According to r²SCAN, a single cobalt impurity atom in Hf₃SiC (Cmcm) has a heat of solution of Co of 0.64 eV, a heat of solution of Co at saturation of 1.20 eV and a change of volume by one atom of Co of -0.4 Å³.